Simulation summary

[r²SCAN+rVV10] ZrSnF6 (space group #13), self-trapped electron: E_ST = 1.06 eV, E_c − E_t = 2.43 eV, distortion energy E_dist = 1.37 eV, migration barrier = 0.39 eV